Simulation summary

With PBEsol, we obtain for a single Au adatom at a close-packed step of Rh(100) a distance to the closest Rh atom at the foot of the step of 2.68 angstrom, a Bader atomic charge at the step foot of -0.21 e and a magnitude of the Hirshfeld-partitioned spin moment at the step foot of 0.00 μ_B.